Calculated properties

## β-Si3N4 (space group P63/m), Al on Si's site next to O on N's site, on the N site with 3 Si neighbours at a mean 1.73 Å, net spin 1 μB at charge -1 and 0 μB at charge -2
r2SCAN + one-dimensional multiphonon theory with HSE06 coupling results
remark: one charge is never the lowest (negative U); the pair isn't bound at some charges; such values missed their lab check badly, and real capture can be far faster
direct multiphonon electron capture cross-section at 300 K, charge state -1: 1.4e-18 cm²

## formation of CH3N(CH2)NH2* and H* from (CH3)2NNH2* on the Ru(0001) slab with Cp preadsorbed at a surface density of 1.9 nm⁻², simulation cell of 1.59 nm² in the surface plane
r2SCAN+rVV10//rev-vdW-DF2 results
remark: the same calculation in rev-vdW-DF2 missed its lab check on clean surfaces' barriers
Ea from the adsorbed reactant: 0.71 eV

## amorphous In-Ga-Zn oxide (In:Ga:Zn = 1:4:1), Ga atom (neighbours O at 1.85, 1.89, 1.94 and 2.00 Å; H at 1.63 Å; nearest metal Ga at 3.09 Å; 1.63 Å from the defect) at interstitial H (charge -1; as H on metal; nearest metals Ga at 1.6 Å, Zn at 1.8 Å, Ga at 2.8 Å, Ga at 2.9 Å and Ga at 3.0 Å)
r2SCAN results
remark: such values missed their lab check; a learned potential made the glass; usually not the lowest form at this charge
⁷¹Ga QCC (C_Q): 21.9 MHz
quadrupole asymmetry parameter η: 0.76

## cyclo[CCH2CH2CHCCH2CHCH] adsorbed on Rh(100)
RPBE//rev-vdW-DF2 results
remark: the same calculation in rev-vdW-DF2 missed its lab check
formation energy w.r.t. CH4(g) + H2(g): 9.35 eV

## amorphous Ga-Zn oxide (Ga:Zn = 5:1), O atom (bonded to 3 Ga; 2.80 Å from the defect) at an O vacancy (charge +2; the missing O was bonded to 3 Ga; nearest metals Ga at 2.0 Å, Ga at 2.1 Å, Ga at 2.7 Å, Ga at 2.7 Å and Zn at 3.2 Å)
r2SCAN results
remark: such values missed their lab check; a learned potential made the glass
¹⁷O NMR quadrupolar coupling parameter C_Q: 6.19 MHz
quadrupole asymmetry parameter η: 0.47

## monoclinic gallium(III) oxide, Li–C complex (Li_i–C_O), charge 0, spin 1/2, on the O site with 4 Ga at a mean 2.01 Å, about C1 symmetry, nucleus: Ga with 5 O at 1.95 to 2.17 Å and 1 C at 2.05 Å, 2.05 Å from the atom with the most spin
r2SCAN on HSE06 geometries results
remark: this charge is never the stable one
CQ(⁶⁹Ga): -35.0 MHz
local spin population from Voronoi analysis: 0.019 electrons

## clean m-HfO2(-111), C atom (bonded to H, 2 C and Zr; one of 5 alike) of intact adsorbed ZrCp(NMe2)3, surface coverage 0.76 nm⁻²
HSE06 ΔSCF on r2SCAN+rVV10 geometries results
remark: not checked against measurements
C 1s BE shift referenced to C bonded to H, 2 C and Zr in gas-phase ZrCp(NMe2)3: -0.09 eV

## bare TiN(100), one impact of a neutral 25 eV Ar atom, incident along the normal, on a line that passes 0.63 Å from N at the top and 1.49 Å from Ti 0.2 Å below the top, slab at 0 K, depths below the host's highest atom, negative above it
r2SCAN molecular dynamics results
remark: one trajectory, not a mean
substrate kinetic energy Ek at 1.2 fs: 0.00 eV
substrate kinetic energy Ek at 7.1 fs: 0.00 eV
substrate kinetic energy Ek at 13 fs: 0.00 eV
substrate kinetic energy Ek at 19.1 fs: 0.20 eV
substrate kinetic energy Ek at 26 fs: 3.05 eV
substrate kinetic energy Ek at 32.6 fs: 5.83 eV

## clean (110) surface of molybdenum, band of the rock of CH3 bonded to Mo and Si (the 3rd highest in wavenumber of 3 such; one mode per cell) at the reacting site after the step SiHMe3 → SiMe3* + H*, lateral cell size 1.1 nm²
r2SCAN+rVV10 results
remark: not checked against measurements; the product may have lower forms
per-cell infrared absorption intensity for light polarized normal to the surface: 0.0 km/mol

## 4H-SiC (space group P63mc), interstitial C next to interstitial F, in its lowest form at each charge
r2SCAN results
remark: not checked against measurements
lowest eigenvalue of the elastic dipole tensor in charge state -3, with the Fermi level at the VBM (positive for lattice expansion): 13.6 eV
intermediate principal component of the defect elastic dipole in charge state -3, Fermi energy at the valence-band maximum, positive for a defect that expands the host: 29.6 eV
highest principal component of the elastic dipole tensor, P_max (charge state -3, Fermi level at the valence band maximum, positive for expansion of the host): 44.6 eV

## cobalt monosilicide (space group P213, No. 198), free-standing (110) slab, 1.86 nm thick,, 36 atomic layers thick, Si termination on both surfaces, each cut 0.58 Å above the underlying Co/Si plane, T = 300 K, I ∥ [1-10]
PBEsol on rescaled r2SCAN geometries results
remark: not checked against measurements; functionals differ widely on its moments
Sharvin conductance per width GSh/W at a Fermi-level offset of -0.2 eV: 6.23 G₀/nm
Sharvin conductance per width GSh/W at a Fermi-level offset of -0.1 eV: 5.28 G₀/nm
Sharvin conductance per width GSh/W at a Fermi-level offset of +0.1 eV: 5.63 G₀/nm
Sharvin conductance per width GSh/W at a Fermi-level offset of +0.2 eV: 4.49 G₀/nm

## Si(111), with one H on each top Si atom, reaction Si-H* + Zr(NMe2)4 → Si-Zr(NMe2)3* + HNMe2 (ligand exchange on a hydrogen-ended surface), 1.15 nm² cell
RPBE//r2SCAN+rVV10 results
remark: not checked against measurements
pre-reaction adsorption energy (negative = energetically favorable): 0.53 eV
E(separated products) − E(separated reactants): 0.68 eV
energy change on going from infinitely separated reactants to surface-bound products, before any desorb: 1.17 eV
volatile by-product desorption energy: -0.49 eV

## atomic oxygen adsorbed on the Si-terminated (112) surface of tetragonal WSi2 with 14.5 preadsorbed silicon atoms per nm², simulation cell of 1.24 nm² in the surface plane
rev-vdW-DF2 results
remark: this method missed its lab check on clean surfaces; the surface itself rearranges; the layer rearranges into a lower form than its reference; an adsorbed state may be short-lived; the search may have missed a lower arrangement of the layer
formation energy w.r.t. H2O(g) + H2(g): -1.55 eV
change in adsorption energy relative to the clean surface (positive = weaker binding): -0.60 eV

## rutile SnO2 (space group P42/mnm), Co on Sn's site, charge 0, spin 1/2, about D2h symmetry, nucleus: Sn with 6 O at 2.06 to 2.07 Å, 5.74 Å from the atom with the most spin, mean of 8 alike
PBEsol on HSE06 geometries results
remark: the isotropic part lacks core polarization
Fermi contact term of the ¹¹⁹Sn hyperfine interaction: -0.09 MHz
¹¹⁹Sn dipolar hyperfine coupling T (A∥ = a_iso + 2T): -0.11 MHz

## amorphous In-Ga-Zn oxide (In:Ga:Zn = 2:3:1), Ga atom (neighbours O at 1.80, 1.88 and 1.92 Å; H at 1.63 Å; nearest metal In at 2.97 Å; 1.63 Å from the defect) at interstitial H (charge -1; as H on metal; nearest metals Ga at 1.6 Å, In at 2.0 Å, Zn at 3.0 Å, Ga at 3.1 Å and In at 3.5 Å)
r2SCAN ΔSCF results
remark: not checked against measurements; a learned potential made the glass; usually not the lowest form at this charge; includes a lasting rearrangement of the glass; without the cell's charged background, about 0.2 eV higher per unit of positive charge
Ga 2p core-level shift (CLS) from the mean Ga binding energy in the pristine film: -0.45 eV

## a-InGaZnO (In:Ga:Zn = 3:1:2), Ga atom (bonded to 5 O; 3.68 Å from the defect) at an O vacancy (charge +2; the missing O was bonded to 1 In, 2 Ga and 1 Zn; nearest metals Zn at 2.2 Å, Ga at 2.3 Å, Ga at 2.4 Å, In at 2.5 Å and Zn at 3.4 Å)
r2SCAN results
remark: such values missed their lab check; a learned potential made the glass
⁷¹Ga QCC (C_Q): 14.3 MHz
quadrupole asymmetry parameter η: 0.64

## gas-phase dissociation BH(tBu)2⁺ → B(tBu)2 + H⁺
ωB97M-V//ωB97X-D3(BJ) results
remark: not checked against measurements
reaction energy for dissociation at 0 K: 9.10 eV

## IGZO (space group P2/m, No. 10), O–Al complex (O_i–Al_Zn), ordered cation arrangement, net magnetization 0 μB (q = +1), 1 μB (q = 0), local-minimum rather than ground-state structure for q = +1
r2SCAN results
remark: a lower electronic state was found; one charge is never the lowest (negative U); one vibration describes it poorly; such barriers missed their lab check, and real ones can be far lower
hole capture barrier Eb (classical, CCD, initial charge state q = 0): 0.35 eV

## low-cristobalite SiO2(101) carrying 4.9 single (Q³) SiOH groups per 100 Å², reaction O-SiH2Me* + H2O → O-SiHMe(OH)* + H2 (co-reactant's ligand exchange; following O-H* + SiH3Me → O-SiH2Me* + H2; the grafted Si is bonded to one O of the surface), periodic cell with a 1.63 nm² cross section
r2SCAN+rVV10 results
E_HOMO (slab, vs. vacuum, before reaction): -7.92 eV
vacuum-referenced LUMO level of the slab prior to the reaction: -1.47 eV
Δμ⊥ per cell (TS minus unreacted surface, positive toward vacuum): 0.08 e Å

## Ni(CO)4 on the Ni-terminated (100) surface of δ-Ni2Si (axes b < a < c) bearing 7.6 H atoms per nm², simulation cell of 1.05 nm² in the surface plane
rev-vdW-DF2 results
remark: this method missed its lab check on clean surfaces; the layer rearranges into a higher form than its reference, and a lower one may exist; an adsorbed state may be short-lived; it may split as it lands
ΔE_ads (negative for stable adsorption): -1.84 eV
change in adsorption energy relative to the clean surface (positive = weaker binding): 0.19 eV

## gaseous GaMe2(NiPr2), name: (diisopropylamido)dimethylgallium
binary-encounter-Bethe (BEB) theory on G0W0 levels//ωB97X-D3(BJ) results
remark: not checked against measurements
total electron ionization cross section at 50 eV: 28.6 Å²
total electron ionization cross section at 70 eV: 30.1 Å²
total electron ionization cross section at 100 eV: 29.2 Å²
total electron ionization cross section at 200 eV: 23.2 Å²
total electron ionization cross section at 500 eV: 13.8 Å²
total electron ionization cross section at 1000 eV: 8.45 Å²

## amorphous indium zinc oxide with an atomic In:Zn ratio of 5:1, O atom (bonded to 3 In and 1 Zn; to 3 In without the defect; 3.60 Å from the defect) at an O vacancy (charge +2; the missing O was bonded to 3 In; nearest metals In at 1.9 Å, In at 2.1 Å, In at 3.0 Å, In at 3.6 Å and In at 3.7 Å)
HSE06 on r2SCAN geometries results
remark: such values missed their lab check; a learned potential made the glass; includes a lasting rearrangement of the glass
¹⁷O NMR quadrupolar coupling parameter C_Q: 5.86 MHz

## Sc-doped layered hexagonal ZnO with charge-compensating cation vacancies (Sc on 8.33%, vacancies on 4.17% of cation sites), layers held flat, fully relaxed, single Zn42Sc4O48 SQS
r2SCAN+rVV10 results
effective number of nearest neighbors of Zn: 4.3
mean bond length at Zn sites: 2.018 Å
effective number of nearest neighbors of Sc: 4.7
mean bond length at Sc sites: 2.031 Å
effective number of nearest neighbors of O: 4.2
mean bond length at O sites: 2.020 Å

## a-Si2N2O with NH2, OH and NH surface densities of 1.7, 3.4 and 3.4 nm⁻², band of the Si-N stretch of NH2 bonded to Si (2 modes per cell), lateral cell size 1.2 nm²
r2SCAN+rVV10 results
remark: such values missed their lab check in r2SCAN+rVV10; one small patch, and a learned potential made the glass
lowest harmonic frequency in the band: 879 cm^-1
harmonic frequency ω of the band's highest-frequency mode: 909 cm^-1
ω_harm for an E-field along the surface normal: 904 cm^-1
harmonic wavenumber for an electric field parallel to the surface: 881 cm^-1

## amorphous gallium zinc oxide with an atomic Ga:Zn ratio of 1:5, O atom (bonded to 4 Zn at 1.95 to 1.99 Å), defect-free quenched configuration #4
r2SCAN with semicore states results
remark: such values missed their lab check; a learned potential made the glass
¹⁷O NMR quadrupolar coupling parameter C_Q: 1.22 MHz

## InGaAs2, recoiling Ga atom, CuAu-ordered zinc blende structure, bonded to 4 As, 144-atom cell at 0 K, kicked along [-0.41 -1 -0.02], 41° from pointing at a bonded neighbour, on a line that passes 1.3 Å from the As atom 4.7 Å ahead
r2SCAN molecular dynamics results
greatest distance of the primary recoil atom from its original site for an initial kinetic energy of 20.6 eV: 4.18 Å
greatest distance of the primary recoil atom from its original site for an initial kinetic energy of 22.6 eV: 6.31 Å
greatest distance of the primary recoil atom from its original site for an initial kinetic energy of 24.8 eV: 6.25 Å

## gas-phase silylation reaction ZrF4 + SiHCl3 → Zr(SiCl3)F3 + HF
r2SCAN-D4 on a saddle from the learned potential OrbMol-v2 results
remark: not checked against measurements; DFT didn't confirm this saddle
ΔEel(separated reactants → TS) for step 2 of 2 on the singlet potential energy surface: 179.1 kJ mol⁻¹

## boron nitride (BN) (space group F-43m), B-site Cu, spin magnetic moments of 2 and 1 μB in charge states 0 and -1, respectively, metastable in charge state 0
HISS results
remark: the carrier changes its orbital on the way; such barriers missed their lab check, and real ones can be far lower
Marcus barrier for hole capture in charge state -1: 1.55 eV

## orthorhombic Sb2Se3 (space group Pnma), Bi on Sb's site, on the 4c site with 6 Se neighbours at a mean 2.95 Å
DD-RSH-CAM results
remark: spin-orbit coupling matters here, and is left out; a charge may not be stable
charge-state transition level (+2/0) referenced to the VBM: 0.13 eV
charge-state transition level (+2/0) under the CBM: 1.24 eV

## unpassivated hexagonal La2O3(0001), etch step SOCl2(g) → Cl (on 2 La) + SOCl (on 1 La and 1 O), with the surface's La-O formed (SOCl2 breaking its S-Cl bond), periodic slab with a lateral area of 1.20 nm²
RPBE//r2SCAN+rVV10 results
remark: not checked against measurements
product energy minus the sum of the isolated reactant energies: -1.12 eV

## bare Ta(110), surface Ta atom (bonded to 10 Ta, and to Cl of the adsorbate; 0.1 Å above the adsorbate-free surface's top heavy atom; one of 4 alike) beside reacted SiHCl3 (split into ClSi (on Ta), H (on Ta) and 2 × Cl (on Ta)), coverage 0.81 per nm²
r2SCAN+rVV10 results
remark: other products may be lower
length of the shortest tantalum–tantalum bond: 2.75 Å
length of the longest tantalum–tantalum bond: 3.42 Å
bond length between surface Ta and adsorbate Cl: 2.56 Å

## As_2O≡Ga• centre near the interface of Al2O3 on cation-terminated In0.5Ga0.5As(001), 0.5 Å into the In0.5Ga0.5As from interface 1, the upper cation-terminated (001) face of In0.5Ga0.5As against Al2O3, total charge 0, reaction: among the atoms of Ga• + NH3, a step that breaks N-H and forms Ga-H and Al-O
HISS results
remark: one path at one site in one model; a more direct path may be much lower; an end point may not be fully relaxed; not checked against measurements
apparent activation energy relative to the separated neutral dangling bond and gas-phase NH3: 1.51 eV